Calculations on Rh(acac)(CO)2 adsorbed on Rh(111) precovered with 11.4 Al per nm² (1.57 nm² cell, acac: acetylacetonate) with RPBE//rev-vdW-DF2 (remark: the same calculation in rev-vdW-DF2 missed its lab check on clean surfaces; the surface itself rearranges; a bond is so stretched that an adsorbate may be little more than its pieces; it may split as it lands; the layer has a lower arrangement that the search missed; the search may have missed a lower arrangement of the layer) yield an E_ads (negative if bound) of -2.33 eV. With DD-PBE0 on HSE06 geometries, we obtain for a complex of Al-site Ge and O-site N in alpha-aluminum(III) oxide (charge +1, spin 1/2, about C1 symmetry, nucleus: O with 4 Al at 1.85 to 1.99 Å, 2.73 Å from the atom with the most spin) an a_iso(¹⁷O) of -1.84 MHz, a ¹⁷O dipolar hyperfine coupling T (A∥ = a_iso + 2T) of -2.21 MHz, an oxygen-17 quadrupole coupling constant (QCC) of 2.44 MHz and a Voronoi atomic spin population ρ of 0.010 electrons. With PBEsol on HSE06 geometries, we obtain for a complex of Zr-site Y and an O vacancy in zircon-type ZrSiO4 (charge 0, spin 1/2, about Cs symmetry, nucleus: O with 1 Si at 1.62 Å, 1 Zr at 2.12 Å and 1 Y at 2.34 Å, 3.53 Å from the atom with the most spin, mean of 2 alike) (remark: this charge is never the stable one) an a_iso(¹⁷O) of -3.47 MHz, a ¹⁷O dipolar hyperfine coupling T (A∥ = a_iso + 2T) of -1.77 MHz, an oxygen-17 quadrupole coupling constant (QCC) of -2.87 MHz and a Voronoi atomic spin population ρ of 0.020 electrons. With r²SCAN, we obtain for Si on Hf's site next to Ti on Hf's site in HfO2 (Pca21) (in its lowest form at each charge) (remark: the supercell may bias an open shell's anisotropy; not checked against measurements) a formation energy shift per percent of tensile biaxial (001) strain, q = -1, at E_F = E_V of 24 meV/% and a strain derivative of the defect formation energy under uniaxial tension along [100], charge state -1, Fermi level at the VBM of -68 meV/%. With RPBE//rev-vdW-DF2, we obtain for NH2 adsorbed on Al/Ru-terminated RuAl(110) (remark: the same calculation in rev-vdW-DF2 missed its lab check) a formation energy with NH3(g) and H2(g) as reference states of -0.15 eV. With r²SCAN, we obtain for cubic elemental ruthenium (Fm-3m) (in shear on (001) along [100], other stresses relaxed) (remark: this method missed its lab check; in r2SCAN an instability sets in before the peak) a τ_ideal (true shear stress, first peak) of 38.3 GPa and a τ_ideal/G of 0.150. Calculations on brittle cleavage on a (111) plane containing an interstitial carbon layer in cubic iridium (Fm-3m) (3.91 C per nm² or 1 per 4 primitive cells of the plane, neutral cell, cut between atomic planes 2.22 Å apart) with r²SCAN (remark: not checked against measurements) yield a change in the work of rigid separation from the pure host value, per carbon atom of -1.75 eV, a theoretical cohesive strength for rigid-block separation of 35.8 GPa and a peak traction change Δσ_max/σ_max,0 relative to the pure crystal of -15.6 %. With LAK on r2SCAN geometries, we obtain for an O atom (bonded to 1 In and 2 Ga; 2.08 Å from the defect) at an O vacancy (charge +2; the missing O was bonded to 3 Ga; nearest metals Ga at 1.9 Å, Ga at 1.9 Å, Ga at 2.0 Å, Ga at 3.5 Å and Ga at 3.6 Å) in amorphous In-Ga oxide (In:Ga = 1:5) (remark: such values missed their lab check; a learned potential made the glass) a ¹⁷O C_Q of 5.72 MHz. Calculations on Zn-site Au in zinc-blende ZnS (net spin 1 μB at charge 0 and 0 μB at charge -1) with HSE (remark: such values missed their lab check) yield an emission bandwidth at 0 K for electron capture by a center of charge 0 of 0.18 eV and an emission FWHM at 0 K for hole capture in charge state -1 of 0.17 eV. Calculations on a complex of Sn-site Nb and a Sn vacancy in rutile tin(IV) oxide (charge -2, spin 1/2, about C1 symmetry, nucleus: Sn with 6 O at 1.93 to 2.12 Å, 2.1 Å from the atom with the most spin) with HSE (remark: the isotropic part lacks core polarization) yield a tin-119 hyperfine tensor eigenvalue with the smallest absolute value of 146 MHz, a ¹¹⁹Sn HFC tensor principal value (second largest in magnitude) of 148 MHz and a largest-magnitude ¹¹⁹Sn A-tensor principal component of 165 MHz. With rev-vdW-DF2 on r2SCAN+rVV10 geometries, we obtain for the reaction Si-O + CH3OH → Si-OCH3 + H-O of one molecule with one Si-O bond in P-doped amorphous SiO2 (PSG) with eight Si atoms for every P atom (simulation cell Si32P4O74) (mean over 3 typical bonds) (remark: the same calculation in r2SCAN+rVV10 missed its lab check on reaction energies; the glass is a bond-switching model) a ΔE_rxn (vs. free molecule + empty glass, negative = favourable) of 0.65 eV. With BEEF-vdW on rev-vdW-DF2 geometries, we obtain for an ordered monolayer of the aminosilane C15H36N2Si (O-H* + R-SiMe2(NMe2) → O-SiMe2R* + HNMe2, R = 11-aminoundecyl) on α-quartz SiO2(0001) with 9.7 geminal silanols per nm² (1.95 molecules per nm², 2 per cell) (remark: not checked against measurements) an average reaction energy per adsorbate (uncoated surface and gas as reference, negative = favourable) of -1.23 eV. With RPBE, we obtain for Pd at the Mo/TiN coincidence phase boundary, (110) plane of Mo against the Ti-terminated (111) plane of TiN (one solute atom per 0.98 nm², matched at 14:13 surface cells, rotated by 0.8°, TiN strained by 0.2% and -2.7%) (remark: the same calculation in r2SCAN missed its lab check; an idealized interface, with no sites tried inside the TiN) a Rice-Wang change in work of separation per solute atom, solute on the TiN fracture surface (negative if embrittling) of -0.98 eV. Calculations on a complex of Al-site Zn and a N vacancy in wurtzite aluminium nitride (P63mc) (charge -1, spin 1/2, about Cs symmetry, nucleus: N with 4 Al at 1.87 to 1.89 Å, 1.88 Å from the atom with the most spin) with HSE yield an a_iso(¹⁴N) of 21.9 MHz, a dipolar hyperfine coupling T of ¹⁴N (A∥ = A_iso + 2T) of 2.22 MHz, a C_Q(¹⁴N) of -0.19 MHz, a quadrupole asymmetry parameter of 0.48, a Voronoi atomic spin population ρ of 0.049 electrons and a s-projected spin magnetization within the atom's PAW sphere of 0.007 electrons. With r2SCAN+rVV10, we obtain for a (001) superlattice of perovskite SrTiO3 and SrZrO3 (2 and 2 cation planes in turn, stress-free, space group Pmc21, pseudocubic axes a ≤ b) (remark: not checked against measurements) a unit cell parameter a of 4.020 Å, a lattice parameter b of 4.020 Å, a lattice constant c of 3.989 Å, a formula unit volume V_fu of 64.46 Å^3, an average cation–anion–cation bond angle between linked octahedra of 161.1 ° and a maximum deviation of the cell angles from 90° of 0.2 °. Calculations on the reaction Mo((CH3)3CN)2(N(CH3)2)2* → Mo((CH3)3CN)(N(CH3)2)2* + (CH3)3CN* on Si-terminated Mo5Si3(110) with r2SCAN+rVV10//rev-vdW-DF2 (remark: the same calculation in rev-vdW-DF2 missed its lab check) yield a barrier height from the adsorbed reactant to the transition state of 0.98 eV and a TS energy vs. gas-phase reactant of -1.62 eV.